Crystal  Space group  Theory  Formation energy [eV per atom]
La₂Co₄Ge₃P  P4mm, #99  r²SCAN  -0.65
Sr₃In₂N₄  C2/c, #15  r²SCAN  -0.53